First-principles data

gaseous SnMe3(SMe), name: (methanethiolato)trimethyltin by CCSD(T)//ωB97X-D3(BJ) (remark: not checked against measurements; the ion is at best metastable) => electron affinity E(optimized neutral) − E(optimized anion) -0.12 eV, E(neutral) − E(anion) at the anion's equilibrium geometry 1.30 eV
gaseous Cr(CO)3(SMe2), name: tricarbonyl(dimethyl sulfide)chromium by ωB97M-V//ωB97X-D3(BJ) (remark: not checked against measurements) => electron affinity E(optimized neutral) − E(optimized anion) 0.84 eV
gaseous Mg(OH)(dmap), name: (1-dimethylamino-2-propoxo)(hydroxo)magnesium by PBE0-D3(BJ)//ωB97X-D3(BJ) (remark: not checked against measurements; the ion is at best metastable; a dipole-bound anion wouldn't show in this basis) => electron affinity E(optimized neutral) − E(optimized anion) -0.01 eV
gaseous Hf(SiCl3)(NMe2)2, name: bis(dimethylamido)(trichlorosilyl)hafnium by ωB97M-V//ωB97X-D3(BJ) (remark: not checked against measurements; a ground state's spin is unsure) => electron affinity E(optimized neutral) − E(optimized anion) 1.04 eV
gaseous MoCl4Br, name: bromotetrachloromolybdenum by ωB97M-V//ωB97X-D3(BJ) (remark: not checked against measurements) => electron affinity E(optimized neutral) − E(optimized anion) 4.42 eV, E(neutral) − E(anion) at the anion's equilibrium geometry 4.56 eV
gaseous Co(CO)3(NO), name: tricarbonyl(nitrosyl)cobalt by CCSD(T)//ωB97X-D3(BJ) (remark: not checked against measurements) => electron affinity E(optimized neutral) − E(optimized anion) 1.12 eV, E(neutral) − E(anion) at the anion's equilibrium geometry 1.90 eV
gaseous Nb(OH)(OiPr)2, name: hydroxodiisopropoxoniobium by ωB97M-V//ωB97X-D3(BJ) (remark: not checked against measurements; a ground state's spin is unsure) => electron affinity E(optimized neutral) − E(optimized anion) 0.14 eV
gaseous Cr(CO)5, name: pentacarbonylchromium by PBE0-D3(BJ)//ωB97X-D3(BJ) => electron affinity E(optimized neutral) − E(optimized anion) 2.22 eV
gaseous PCl(hmds), name: (bis(trimethylsilyl)amido)chlorophosphorus by ωB97M-V//ωB97X-D3(BJ) (remark: not checked against measurements) => electron affinity E(optimized neutral) − E(optimized anion) 1.42 eV
gaseous CoH(CO)2, name: dicarbonylhydridocobalt by B2GP-PLYP-D3(BJ)//ωB97X-D3(BJ) (remark: not checked against measurements; the double hybrid and the other functionals disagree; spin-contaminated; this method's vertical and adiabatic electronic energies are in an impossible order, so at least one is poor) => electron affinity E(optimized neutral) − E(optimized anion) 0.46 eV
gaseous FeO, name: iron monoxide by CCSD(T)//ωB97X-D3(BJ) => electron affinity E(optimized neutral) − E(optimized anion) 1.51 eV
gaseous Ni(CO)3(NCMe), name: (acetonitrile)tricarbonylnickel by r2SCAN-D4//ωB97X-D3(BJ) (remark: not checked against measurements; the double hybrid and the other functionals disagree; the ion may have a lower form) => EA_ad (anion is a loosely bound fragment complex) 1.10 eV
gaseous Fe(acac)3, name: tris(acetylacetonato)iron by r2SCAN-D4//ωB97X-D3(BJ) => electron affinity E(optimized neutral) − E(optimized anion) 1.48 eV
gaseous CuCp(C2H4), name: (cyclopentadienyl)(ethylene)copper by CCSD(T)//ωB97X-D3(BJ) (remark: not checked against measurements; the ion is at best metastable; a dipole-bound anion wouldn't show in this basis) => electron affinity (adiabatic, anion rearranged) -0.38 eV
gaseous Ni(CO)4, name: tetracarbonylnickel by ωB97M-V//ωB97X-D3(BJ) (remark: the ion is at best metastable) => electron affinity E(optimized neutral) − E(optimized anion) -0.07 eV